DFT (r2SCAN) run on beta-Si3N4 in P63/m, vanadium (V, which isn't a vacancy) on Si's site, charge +1 (remark: such values missed their lab check; the frozen core may make Si's shifts 10 to 20% too large) finished: silicon 2p initial-state chemical shift in binding energy, referenced to the perfect lattice and averaged over the 2 atoms in the lower-valued of 2 distinct sets lying 3.0 Å from the centre of the defect = 0.55 eV, initial-state ΔE_B(Si 2p) w.r.t. perfect crystal (one atom at r = 3.0 Å from defect center, higher-valued of 2 site types at this r) = 0.62 eV, initial-state Si 2p ΔBE referenced to the defect-free host (1 atom, distance to defect center 3.1 Å, algebraic minimum over 2 nonequivalent sites at that distance) = 0.55 eV, initial-state ΔE_B(Si 2p) w.r.t. perfect crystal (avg. of 4 atoms at r = 3.1 Å from defect center, higher-valued of 2 site types at this r) = 0.63 eV
DFT (r2SCAN) run on Si, defect pair of indium on a lattice site and gallium on a lattice site, in the q = 0 charge state (remark: such values missed their lab check; one k-point can split like atoms by about 0.3 eV; the frozen core may make Si's shifts 10 to 20% too large) finished: initial-state Si 2p core-level binding energy shift relative to the pristine crystal for an atom 5.0 Å from the defect center = 0.05 eV
DFT (r2SCAN) run on 4H-SiC, defect pair of phosphorus at the silicon position and phosphorus at the carbon position, 4H polytype, 0 charge state, C site with 4 Si neighbors at 1.88–1.90 Å and Si site with 4 C neighbors at 1.88–1.89 Å (remark: such values missed their lab check) finished: Si 2p core-electron binding energy shift ΔCEBE referenced to defect-free bulk (initial-state model, mean of 3 atoms at a distance of 3.5 Å from the defect centre) = -0.07 eV, C 1s core-electron binding energy shift ΔCEBE referenced to defect-free bulk (initial-state model, mean of 3 atoms at a distance of 4.1 Å from the defect centre) = -0.15 eV, C 1s core-electron binding energy shift ΔCEBE referenced to defect-free bulk (initial-state model, mean of 3 atoms at a distance of 5.1 Å from the defect centre) = -0.18 eV
DFT (r2SCAN) run on alpha-quartz SiO2, defect pair of a copper interstitial defect and tin at the silicon position, in the q = +1 charge state (remark: such values missed their lab check) finished: initial-state Si 2p ΔBE referenced to the defect-free host (1 atom, distance to defect center 4.1 Å, algebraic minimum over 2 nonequivalent sites at that distance) = 0.59 eV, initial-state ΔE_B(Si 2p) w.r.t. perfect crystal (one atom at r = 4.1 Å from defect center, higher-valued of 2 site types at this r) = 1.18 eV